Calculated properties

Crystal  Space group  Case  Method  Remark  Result
CaSnTi$_2$O$_6$  Amm2  -  GGA-PBEsol  -  ΔH$_f$ -2.8 eV/atom
ZnCdGa$_4$O$_8$  C2/m  [001], [010] shear strain component = +2.4%  GW (G0W0@PBEsol)  -  calculated smallest valence-to-conduction band gap at the same k-point 2.545 eV
AuBiTe$_2$  R$\bar{3}$m  keeping the InBiTe$_2$ lattice  HSE12  -  electronic DOS in a window of about ±0.2 eV centered on the Fermi energy 0.194 states/eV per atom; Fermi velocity averaged over the Fermi surface 4.917 10⁵ m/s
CdSnZn2Te4  I-4  -  HSE06  -  calculated band gap 0.9 eV
KClF$_2$  R$\bar{3}$m  -  AFQMC  -  cohesive energy per atom 2.717 eV/atom
Ni3PdTl8  Pm-3m  -  MACE-MPA-0 (machine-learned potential)  -  polycrystalline shear modulus in the Voigt-Reuss-Hill approximation 16.30 GPa; Hill Young's modulus E$_H$ 43.70 GPa; C$_{11}$ 78.31 GPa; C$_{12}$ 29.18 GPa; C$_{44}$ 12.32 GPa; isotropic Poisson ratio (VRH) 0.340
ZrSn2S2Se4  P3m1  -2.4% uniaxial strain along [0001]  rVV10  -  volume 25 Å3/atom
BaZnPt$_2$O$_6$  Amm2  -  r²SCAN  doubtful: two programs disagree under PBEsol  ρ 8.918 g/cm^3; c 10.54 Å; average distance from the Zn site to its 8 nearest neighbors 2.563 Å
Ta$_4$Mo  P$\bar{1}$  -  HSE06  -  volume 18 Å3/atom
ZrSn$_2$S$_3$Se$_3$  P3m1  +1% biaxial (0001) strain at constant perpendicular cell length  PET-OMat-S+D3(BJ) (machine-learned potential)  without LO-TO splitting  top zone-centre optical mode 315 cm⁻¹
NbTa$_2$  Fd$\bar{3}$m  -  HSE06  -  electronic DOS in a window of about ±0.2 eV centered on the Fermi energy 1.135 states/eV per atom; polycrystalline shear modulus in the Voigt-Reuss-Hill approximation 39.32 GPa; Hill Young's modulus E$_H$ 110.6 GPa; C$_{11}$ 263.6 GPa; C$_{12}$ 164.8 GPa; C$_{44}$ 33.72 GPa
MoAs$_2$  C2/m  -  AM05  -  electronic DOS in a window of about ±0.2 eV centered on the Fermi energy 0.363 states/eV per atom